DFT results

YCo3Ni2 intermetallic (P6/mmm) was studied in MS-B86bl, where its average DOS within approximately ±0.4 eV of the Fermi level equals 1.079 states/eV per atom, its spin polarization near EF equals -66.85 % and its largest single-site spin moment (m_max) equals 1.643 μ_B. Cu2AgIn intermetallic (Pmmn) was studied in vdW-DF2, where its average DOS within approximately ±0.4 eV of the Fermi level equals 0.279 states/eV per atom. Within r2SCAN meta-GGA, TaTiIr2Rh2Zn2 (P-4m2) (2 + 2 superlattice) (remark: doubtful: the average over energy may be far from the value at the Fermi level itself, and can even change the other way) is found to have an average DOS within approximately ±0.4 eV of the Fermi level of 0.301 states/eV per atom. iron platinum palladium silicide (Fe2PtPdSi2) (P4mm) was studied in rSCAN, where its average DOS within approximately ±0.4 eV of the Fermi level equals 0.467 states/eV per atom, its spin polarization near EF equals -68.35 % and its largest single-site spin moment (m_max) equals 2.132 μ_B. Within HSE06 hybrid DFT, cadmium indium bismuth selenide (CdInBiSe) (R3m) is found to have an average DOS within approximately ±0.4 eV of the Fermi level of 0.055 states/eV per atom. Within r2SCAN meta-GGA, LaTeO (Cmce) is found to have an average DOS within approximately ±0.4 eV of the Fermi level of 0.159 states/eV per atom. Within HSE06 hybrid DFT, TlInSn2Bi2 intermetallic (Pm) (superlattice with a 1 + 1 repeat) (remark: doubtful) is found to have an average DOS within approximately ±0.4 eV of the Fermi level of 0.412 states/eV per atom. Within GGA-PBEsol, Y6HfTiO2 (P4/mmm) (1 + 1 superlattice) is found to have an average DOS within approximately ±0.4 eV of the Fermi level of 1.161 states/eV per atom.